DFT results

With r²SCAN, we obtain for substitutional S on the Si sublattice at the (211) twin boundary in C11b WSi2 (on a Si site at a distance of 1.2 Å from the grain boundary plane, 1 solute atom per 0.85 nm² of boundary) (remark: not checked against measurements) a segregation energy from substitutional solution in the WSi2 bulk (negative when the solute is bound) of -1.40 eV.